We ran PBEsol on MgCu2SiSSe3 [Cm] and found that its formation energy from the elements is -0.57 eV per atom.

When CdGePAs [I2₁2₁2₁] is calculated with r2SCAN+SOC (remark: doubtful: it includes the strain energy of another functional's geometry), the formation energy from the elements is -0.16 eV per atom.

We ran RPA@r2SCAN on V₂CGe [P6₃/mmc] and found that its formation energy from the elements is -0.52 eV per atom.

When monoclinic Ga2S3 [Cc] is calculated with HSE06 (remark: doubtful: it includes the strain energy of another functional's geometry), the formation energy from the elements is -0.77 eV per atom. When it is measured, the formation enthalpy is -122.8 kcal/mol (298 K).

When CuIn3As2S2 [P-4m2] is calculated with TM, the formation energy from the elements is -0.30 eV per atom.

When FrAgCu₂TeSe [C2/m] (2 + 2 superlattice) is calculated with PET-MAD-S 1.6+D3(BJ) (machine-learned potential) (remark: doubtful: it relaxed to a cell whose proportions differ from the given one's by over 8%), the formation energy from the elements is -0.31 eV per atom.

When HfZrPt2S6Se2 [Cm] is calculated with rev-vdW-DF2, the formation energy from the elements is -1.12 eV per atom.

When MgZnS₂ [R3m] is calculated with WC, the formation energy from the elements is -1.12 eV per atom.

When Au₂In [Fd3̄m] is calculated with r2SCAN+rVV10, the formation energy from the elements is -0.04 eV per atom.

We ran TPSS on CaCdGe [P4/nmm] (remark: doubtful: it includes the strain energy of another functional's geometry) and found that its formation energy from the elements is -0.49 eV per atom.

We ran PET-OMAD-S (machine-learned potential) on Na2ZnHfSeS3 [Cm] and found that its formation energy from the elements is -1.09 eV per atom.

We ran r2SCAN+D3(BJ) on AlBiO₃ [C2/m] and found that its formation energy from the elements is -2.27 eV per atom.

We ran MACE-MPA-0 (machine-learned potential) on molybdenum diarsenide [P6̄m2] (remark: doubtful: it relaxed to a cell whose proportions differ from the given one's by over 8%) and found that its formation energy from the elements is -0.20 eV per atom.

When Zn2Cd2SeTe3 [Amm2] is calculated with MACE-MPA-0+D3(BJ) (machine-learned potential), the formation energy from the elements is -0.41 eV per atom.

When Al₆BP₇ [R3m] is calculated with optB86b-vdW (remark: doubtful: it includes the strain energy of another functional's geometry), the formation energy from the elements is -0.50 eV per atom.

When Ge₂BiSbTe₅ [Cm] is calculated with PET-OMat-S (machine-learned potential), the formation energy from the elements is -0.10 eV per atom.

We ran MS-B86bl on NiAu₃Al₈ [Pm3̄m] and found that its formation energy from the elements is -0.52 eV per atom.

We ran SevenNet-0 (machine-learned potential) on Ir₂PdCd₃ [Cmmm] and found that its formation energy from the elements is 0.01 eV per atom.

When Ti2NbAu [Fm-3m] is calculated with AM05, the formation energy from the elements is -0.25 eV per atom.

We ran PBEsol on CsLaO₂ [R3̄m] and found that its formation energy from the elements is -2.67 eV per atom.

When NbCd₃ [Pm3̄m] is calculated with SCAN (remark: doubtful: it includes the strain energy of another functional's geometry), the formation energy from the elements is 0.10 eV per atom.

We ran r2SCAN on Au3SnBi2 [I4/mmm] and found that its formation energy from the elements is -0.01 eV per atom.

We ran SevenNet-l3i5 (machine-learned potential) on YZrLi₂ [Fm3̄m] and found that its formation energy from the elements is 0.32 eV per atom.

When Nb₄Ti₃Mo₂ [P3̄m1] is calculated with HSE06 (remark: doubtful: it includes the strain energy of another functional's geometry), the formation energy from the elements is 0.00 eV per atom.